{"compound": "yttrium scandium indium nitride Y₂ScInN₄", "space_group": "Cm, #8", "system": "+2% (001) biaxial strain", "method": "PET-OMAD-S (machine-learned potential)", "ΔE vs. the undeformed cell [meV/atom]": 9.622, "avg. in-plane stress (+ = tension) [GPa]": 5.548}
{"compound": "Ge3Si3N8", "space_group": "Imm2", "system": "-4.5% uniaxial strain along [100]", "method": "DFT-PBE", "axial stress under uniaxial loading (tensile positive) [GPa]": -24.47}
{"compound": "Ru5Cu3", "space_group": "Im-3m", "method": "SevenNet-l3i5 (machine-learned potential)", "lowest zone-center optical phonon frequency (negative if imaginary) [1/cm]": -96.50}
{"compound": "tungsten molybdenum silicide W₂MoSi₆", "space_group": "C222, #21", "system": "ε_[001] = -1%, uniaxial", "method": "CHGNet 0.3.0 (machine-learned potential)", "ΔE vs. the undeformed cell [meV/atom]": 0.369, "axial stress under uniaxial loading (tensile positive) [GPa]": -1.016}